First-principles data

GGA-PBEsol gives a (11-20)-oriented CdZnS2 surface (P3m1, No. 156) (9.8 Å thick film) an average nearest-neighbour interatomic distance of 2.360 angstrom, a vertical distance between the film's topmost and bottommost nuclei of 8.685 angstrom and a shortest interatomic distance of 2.231 angstrom.
GGA-PBE gives a (111)-oriented antifluorite Li2S surface (Fm-3m, No. 225) (13.2 Å thick film) an average nearest-neighbour interatomic distance of 2.458 angstrom, a vertical distance between the film's topmost and bottommost nuclei of 11.27 angstrom and a shortest interatomic distance of 2.425 angstrom.
GGA-PBEsol predicts that a (001)-oriented LiGaO2 surface (P41212, No. 92) (4.8 Å thick film) has an average nearest-neighbour interatomic distance of 1.823 angstrom, a vertical distance between the film's topmost and bottommost nuclei of 3.424 angstrom and a shortest interatomic distance of 1.744 angstrom.
GGA-PBE gives a (010)-oriented CaLaCu4Ge4 surface (C2/m, No. 12) (4.2 Å thick film) an average nearest-neighbour interatomic distance of 2.544 angstrom, a vertical distance between the film's topmost and bottommost nuclei of 2.454 angstrom and a shortest interatomic distance of 2.427 angstrom.
GGA-PBE predicts that a (100)-oriented In2GaNAs2 surface (Imm2, No. 44) (5.9 Å thick film) has an average nearest-neighbour interatomic distance of 2.215 angstrom, a vertical distance between the film's topmost and bottommost nuclei of 4.734 angstrom and a shortest interatomic distance of 1.969 angstrom.
GGA-PBEsol predicts that a (11-20)-oriented CdZn4Se5 surface (R3m, No. 160) (6.1 Å thick film) has an average nearest-neighbour interatomic distance of 2.419 angstrom, a vertical distance between the film's topmost and bottommost nuclei of 4.731 angstrom and a shortest interatomic distance of 2.379 angstrom.
GGA-PBE gives a (11-20)-oriented alpha-GeTe surface (6.3 Å thick film) an average nearest-neighbour interatomic distance of 2.690 angstrom, a vertical distance between the film's topmost and bottommost nuclei of 4.078 angstrom and a shortest interatomic distance of 2.573 angstrom.
r2SCAN meta-GGA predicts that a (10-10)-oriented PbZnSSe surface (P63mc, No. 186) (3.4 Å thick film) has an average nearest-neighbour interatomic distance of 2.445 angstrom, a vertical distance between the film's topmost and bottommost nuclei of 1.282 angstrom and a shortest interatomic distance of 2.281 angstrom.
GGA-PBE predicts that a (010)-oriented InGaAl2P4 surface (Cm, No. 8) (9.9 Å thick film) has an average nearest-neighbour interatomic distance of 2.383 angstrom, a vertical distance between the film's topmost and bottommost nuclei of 8.620 angstrom and a shortest interatomic distance of 2.327 angstrom.
PBE+D3(BJ) gives a nanosheet of SnGe2S3Se3 (P31m, No. 157) (number of layers: 1) an average nearest-neighbour interatomic distance of 2.506 angstrom, an out-of-plane distance between the outermost atoms of 2.964 angstrom and an a-axis lattice constant of 6.214 angstrom.
r2SCAN+D3(BJ) predicts that a nanosheet of Sb2S3 (R-3m, No. 166) (2-layer stack) has an average nearest-neighbour interatomic distance of 2.701 angstrom, an out-of-plane distance between the outermost atoms of 15.78 angstrom and an average spacing between neighboring layers of 9.299 angstrom.
GGA-PBEsol predicts that a nanosheet of Zr8S12Te3Se has an average nearest-neighbour interatomic distance of 2.580 angstrom, an out-of-plane distance between the outermost atoms of 3.365 angstrom, an a-axis lattice constant of 12.75 angstrom, a b-axis length of 14.68 angstrom, an average distance d_avg from Se to the 3 nearest atoms of 2.685 angstrom and an average distance d_avg from Te to the 3 nearest atoms of 2.904 angstrom.